Simulation summary

Crystal	System	Functional	Remark	Effective co-ordination number of sodium	Maximum atomic displacement of Na relative to its ideal position [angstrom]	Average Bi–ligand bond length [angstrom]	d_min of Bi bonds [angstrom]	Effective co-ordination number of bismuth	Maximum atomic displacement of Bi relative to its ideal position [angstrom]
perovskite SrTiO3 with 1 Bi for Sr and 1 Na for Sr in 4 formula units	lowest arrangement found, stress-free, space group Pm	r2SCAN+rVV10	not checked against measurements	9.2	0.25	2.342	2.245	5.2	0.51